AlN, pressure: 12 GPa by GW (G0W0@PBEsol) → computed energy gap 6.15 eV; vs measured: AlN (wurtzite, P63mc) at ambient pressure: band gap = 6.0 eV (300 K)
Ba2ZrPbO6 (space group P4/mmm), on the lattice of Ba2TiPbO6 by DFT (PBEsol) → computed energy gap 0.91 eV
ZrCl3 (space group P63/mcm, no. 193), +1.5% axial strain in the [1-100] direction by DFT (LDA) → computed energy gap 0.00 eV
TaY2AsO8 (space group Cm, no. 8) by HSEsol → computed energy gap 4.17 eV
MoSeTe, two-dimensional crystal by hybrid DFT (HSE06) (remark: doubtful: the step to a band edge, which was taken from another method's bands, may not hold here) → computed energy gap 0.30 eV
wurtzite GaAs, biaxially strained by -2.4% in the (0001) plane by DFT (LDA) → computed energy gap 0.51 eV; vs measured: unstrained GaAs (phase not stated): band gap = 1.43 eV (near room temperature)
ordered In0.5Ga0.5P (space group P3m1, no. 156) by HSE06@PBE → computed energy gap 1.18 eV; vs measured: In0.5Ga0.5P (phase not stated): band gap = 1.8 eV
CaCl2 (space group Fm-3m, no. 225) by DFT (PBEsol) → computed energy gap 4.71 eV; vs measured: CaCl2 (Pnnm): band gap = 10.5 eV (single crystal, XPS and quantum yield)